DFT results

Q: What does ωB97M-V//ωB97X-D3(BJ) give for gaseous TaO(OMe)⁻ (anion of: methoxooxotantalum)?
A: The spin multiplicity of the lowest electronic state is 2.

Task: estimate the r2SCAN meta-GGA result for Si (Fd-3m) with B on 3.12% of the Si sites (1.5×10²¹ cm⁻³) (periodic array of neutral dopants, at the undoped r2SCAN lattice) (remark: the same calculation in HSE06 missed its lab check).
Answer: relative spin-orbit correction to the hole conductivity mass (host bands held rigid, equal hole density) 1 %

Task: estimate the harmonic transition-state theory on optB88-vdW//rev-vdW-DF2 result for the reaction CH3C(CH2)CH2* → tmm* + H* on Al-terminated RuAl(100) (tmm: trimethylenemethane) (remark: the same calculation in rev-vdW-DF2 missed its lab check on barriers).
Answer: log10(k_f/s⁻¹) at 200 °C 3.5, log10(k_f/s⁻¹) at 300 °C 5.1, log10(k_f/s⁻¹) at 400 °C 6.2 and log10 of the reverse rate constant in s⁻¹ at 300 °C, per site at unit coverages 3.4

Task: estimate the r2SCAN with HSE06 band edges result for La on Ge's site in GeSi3 (P-4m2) (an ordered alloy, in the growth that favours it most, with chemical potentials relative to the elements of -2.26 eV for La and 0 eV for Ge) (remark: not converged with the cell's size; not checked against measurements).
Answer: formation energy in the +1 charge state with the Fermi level at the valence band maximum 4.23 eV, formation energy in the 0 charge state with the Fermi level at the valence band maximum 4.71 eV, formation energy in the -1 charge state with the Fermi level at the valence band maximum 5.20 eV and formation energy ΔE_f with the Fermi level at the center of the bandgap 4.69 eV